Simulation summary

bare Ge(100) in the p(2×2) buckled-dimer reconstruction, surface Ge atom (bonded to 3 Ge, and to I of the adsorbate; 0.7 Å below the adsorbate-free surface's top heavy atom; one of 4 alike) beside reacted SiI4 (split into I2Si (on Ge) and 2 × I (on Ge)), coverage 0.78 × 10¹⁴ cm⁻² / PBEsol ΔSCF on r2SCAN+rVV10 geometries (remark: its lab check passed, but had no case like this; a 3p hole stands in for the 3d one; other products may be lower) / Ge 3d5/2 core-level binding energy (CLBE, from the surface's pre-adsorption vacuum level, aligned to one measured peak) 34.03 eV / Ge 3d5/2 CLS relative to the substrate component 0.20 eV
zinc blende ZnS, H(i)-H(i) associate, charge 0, D2d symmetry, local vibrational mode: the 4th highest of 4, a hindered rotation of H2, far from harmonic, degenerate, in a phonon gap / r²SCAN / fraction of the mode's kinetic energy on one of the two H atoms of the defect 0.47 / E_kin(atom)/E_kin(mode) for the other of the two H atoms in the defect 0.17 / modal KE fraction (nearby S, higher value of 2) 0.07 / normalised kinetic energy distribution (KED) weight of the S atom contributing less to the mode out of 2 nearby 0.07 / displacement angle θ relative to ⟨110⟩ (one H of the two in the defect) 10 °
ZrHfO4 (Pc, no. 7), N(O)-Y(Zr) associate, polar orthorhombic phase, Hf and Zr in alternate (001) planes, charge 0, on the O site with 2 Hf at 2.04 to 2.13 Å and 1 Zr at 2.17 Å, atom: Hf with 6 O at 2.05 to 2.21 Å and 1 N at 2.14 Å, 2.1 Å from the defect / HSE06 ΔSCF on r2SCAN geometries (remark: such values missed their lab check, which had only other elements; the frozen core may make Hf's shifts 10 to 20% too large) / Hf 4f XPS chemical shift relative to the defect-free host -0.36 eV
the aqueous cleavage of the Cd-S bond of Cd(OH)(H2O)2-SH (a cluster model of CdS) by H3PO4, 3 further explicit waters, etchant at 1 mol/L, direct path with no adduct / PBE0-D3(BJ)/SMD//B3LYP-D4 (remark: this method missed its lab check; includes the metal's uptake of water; the metal may hold too few waters) / G_rel of the reactant complex (RC) at 25 °C, with the infinitely separated reactants set to zero -49.4 kJ/mol / Gibbs energy of the transition state relative to the separated reactants (2 Cd-O bonds form and Cd-S breaks, 25 °C) 3.1 kJ/mol / ΔG(separated reactants → product complex) at 25 °C -2.5 kJ/mol